Computed values

ordered Hf0.5Zr0.5O2 (space group No. 7), W on the Hf site complexed with Al on the Zr site (W_{Hf}–Al_{Zr}), polar orthorhombic phase, Hf and Zr in alternate (001) planes, charge +2, spin 1/2, about C1 symmetry, nucleus: Zr with 7 O at 2.05 to 2.53 Å, 2.53 Å from the atom with the most spin; HSE06 (remark: the isotropic part is numerically unsure by about 3 MHz; the isotropic part lacks core polarization); ⁹¹Zr principal hyperfine coupling constant of smallest magnitude: 2.68 MHz; intermediate-magnitude principal value of the ⁹¹Zr hyperfine tensor: 4.73 MHz; A(⁹¹Zr) principal value (largest in magnitude): 4.89 MHz
monoclinic O2Zr, Sc on the Zr site complexed with Ge on the Zr site (Sc_{Zr}–Ge_{Zr}), charge 0, spin 1/2, about C1 symmetry, nucleus: Zr with 7 O at 2.04 to 2.29 Å, 6.73 Å from the atom with the most spin; HSE06 (remark: a lower, rearranged state exists; the isotropic part is numerically unsure by about 3 MHz; the isotropic part lacks core polarization); ⁹¹Zr principal hyperfine coupling constant of smallest magnitude: -0.86 MHz; intermediate-magnitude principal value of the ⁹¹Zr hyperfine tensor: -0.88 MHz; A(⁹¹Zr) principal value (largest in magnitude): -1.55 MHz
sapphire (Al2O3), Zr on the Al site complexed with Ca on the Al site (Zr_{Al}–Ca_{Al}), charge +1, spin 1/2, about C1 symmetry, nucleus: Zr with 6 O at 2.01 to 2.09 Å, part of the defect, 5.37 Å from the atom with the most spin; HSE06 (remark: the isotropic part is numerically unsure by about 3 MHz; the isotropic part lacks core polarization); ⁹¹Zr principal hyperfine coupling constant of smallest magnitude: -0.05 MHz; intermediate-magnitude principal value of the ⁹¹Zr hyperfine tensor: 0.14 MHz; A(⁹¹Zr) principal value (largest in magnitude): 0.15 MHz